PET-MAD-S 1.6 (machine-learned potential) gives ordered AlSe0.5S0.5 (P3m1) (remark: doubtful: it includes the strain energy of another functional's geometry) an energy relative to the P-3m1 order of -0.213 meV/atom.